Simulation summary

gas-phase oxidative addition Ir(C2H4)(acac) + H2O → IrH(C2H4)(acac)(OH), acac: acetylacetonate; transition-state theory with Eckart tunneling on PW6B95-D3(BJ)//ωB97X-D3(BJ) (remark: the same calculation in ωB97M-V missed its lab check on rates; overstated, as the saddle lies below the reactants; may be far slower at low pressure); log₁₀ of the second-order rate constant (cm³ molecule⁻¹ s⁻¹) in the infinite-pressure limit at 100 °C -9.4; log₁₀ of the second-order rate constant (cm³ molecule⁻¹ s⁻¹) in the infinite-pressure limit at 200 °C -9.9; log₁₀ of the second-order rate constant (cm³ molecule⁻¹ s⁻¹) in the infinite-pressure limit at 300 °C -10.4; log₁₀ of the second-order rate constant (cm³ molecule⁻¹ s⁻¹) in the infinite-pressure limit at 400 °C -10.8
polar orthorhombic Hf0.5Zr0.5O2 (space group 29) with cation-site Y at 6.25% and compensating O vacancies on 1.56% of the O sublattice, stress-free, one quasi-random Hf15Zr15Y2O63 cell, uniform polarization reversal with the polar and spacer layers swapping roles; r2SCAN+rVV10; VTS per cation 33.85 Å^3; theoretical energy band gap (at the transition state) 4.10 eV
Ni(111)-adsorbed BOCH(CH2N(CH3)2)(CH3); optB88-vdW//rev-vdW-DF2 (remark: the same calculation in rev-vdW-DF2 missed its lab check); formation energy w.r.t. BH3(g), H2O(g), CH4(g), NH3(g) and H2(g) 1.08 eV
monoclinic HfO2 (space group P21/c, no. 14), carbon dopant on an oxygen site, charge -1, spin 1/2, on the O site with 4 Hf at a mean 2.20 Å, about C1 symmetry, nucleus: Hf with 6 O at 2.08 to 2.24 Å and 1 C at 2.20 Å, 2.2 Å from the atom with the most spin; PBEsol on HSE06 geometries (remark: this charge is never the stable one; the isotropic part lacks core polarization); isotropic hyperfine coupling constant of ¹⁷⁷Hf -15.6 MHz; axial part (A∥ − A_iso)/2 of the ¹⁷⁷Hf hyperfine tensor -0.49 MHz
reaction intermediate of RhCl3 + Al(C2H5)3 → Rh(C2H5)Cl2 + Al(C2H5)2Cl (ligand exchange, gas phase), singlet, with both the old and the new bonds; ωB97X-D3(BJ); Rh-Cl bond length (bond that breaks during the reaction) 2.47 Å; MBO of the Rh–Cl bond that breaks in the reaction 0.51; Al-C bond length (bond that breaks during the reaction) 2.25 Å; MBO of the Al–C bond that breaks in the reaction 0.29; separation of the rhodium and carbon atoms between which the reaction forms a bond 2.06 Å; Mayer bond order (MBO) of the Rh–C bond created during the reaction 0.91
gas-phase DEA channel MgH(OH) + e⁻ → MgH + OH⁻; r2SCAN-D4//ωB97X-D3(BJ) (remark: not checked against measurements); thermochemical reaction threshold ΔE(0 K) 2.93 eV
SiCl2 on Cu(111); r2SCAN+rVV10//rev-vdW-DF2 (remark: the same calculation in rev-vdW-DF2 missed its lab check on binding energies); adsorption Gibbs free energy ΔG_ads(T, p) at T = 200 °C and p = 10 Pa, harmonic approximation -1.13 eV; adsorption Gibbs free energy ΔG_ads(T, p) at T = 300 °C and p = 10 Pa, harmonic approximation -0.88 eV; adsorption Gibbs free energy ΔG_ads(T, p) at T = 400 °C and p = 10 Pa, harmonic approximation -0.64 eV
[Si(C2H4NO2)2(OH)3]− in water, trigonal bipyramidal, singlet, ligand bound by 2 amine N; ligand, in any protonation state: glycinate; B3LYP-D4/C-PCM with no outer waters; O–H distance for the bond involving the most positive hydrogen atom 0.967 Å; zero-point energy 490.2 kJ mol⁻¹; Si coordination number 5